We ran r²SCAN on InGa2Al2P5 (I-4m2) and found that its formation enthalpy is -0.57 eV/atom. When wurtzite AlAs is calculated with r2SCAN+D3(BJ) (remark: doubtful: it includes the strain energy of another functional's geometry), the formation enthalpy is -0.60 eV/atom. As measured, AlAs (cubic, F-43m) has a formation enthalpy of -116.3 kJ/mol (298 K). We ran GGA-PBEsol on Cu2Ga2Te3S (C2) and found that its formation enthalpy is -0.31 eV/atom. We ran GGA-PBEsol on Mg3ZnO4 (P3m1) and found that its formation enthalpy is -2.39 eV/atom. We ran HSE on Sr2SiO4 (P2_1/m) and found that its formation enthalpy is -3.06 eV/atom. Measurements on Sr2SiO4 (orthorhombic, Pnma) find a formation enthalpy of -2305 kJ/mol (298 K). We ran SCAN+rVV10 on La2RuLi3 (R-3m) (remark: doubtful: it includes the strain energy of another functional's geometry) and found that its formation enthalpy is -0.01 eV/atom. When BaPb3Se4 (Cmmm) is calculated with BEEF-vdW, the formation enthalpy is -0.98 eV/atom. When Cd2Sc2O5 (R3m) is calculated with LAK (remark: doubtful: it includes the strain energy of another functional's geometry), the formation enthalpy is -2.66 eV/atom. We ran RPA@r2SCAN on CuHfN2 (P3m1) and found that its formation enthalpy is -0.61 eV/atom. When V2PtC (R3m) is calculated with r2SCAN-L, the formation enthalpy is -0.59 eV/atom. When ScKTe2 (P-3m1) is calculated with vdW-DF2, the formation enthalpy is -1.36 eV/atom. We ran MS-PBEl on HfV2In4 (I4/mmm) and found that its formation enthalpy is 0.06 eV/atom. We ran mBEEF on Mo3Cr5 (P4/mmm) and found that its formation enthalpy is 0.24 eV/atom. We ran r2SCAN+rVV10+SOC on W3Si4 (I4/mmm) and found that its formation enthalpy is -0.27 eV/atom. When Ta6W4CuRh (I4/mmm) is calculated with HSE, the formation enthalpy is -0.14 eV/atom. When Hg3Zn4Te7 (I-4m2) is calculated with GGA-PBEsol, the formation enthalpy is -0.27 eV/atom.